crystal  space group  case  theory  result
CoMo15  Pm-3m  [111] axis strained uniaxially by +0.75%  EAM (force field)  volume 15.5 Å³ per atom
Sc4Pt2PdCu  R-3m  -  GGA-PBEsol  enthalpy of formation -0.93 eV atom⁻¹
NbZrBaNaO6  F-43m  -  MACE-MPA-0 (machine-learned potential)  lowest optical phonon frequency at Γ (imaginary shown as negative) -65.01 cm⁻¹
Ni6CoFe5  Cmmm  -  PET-OMat-S (machine-learned potential)  lowest optical phonon frequency at Γ (imaginary shown as negative) 142.3 cm⁻¹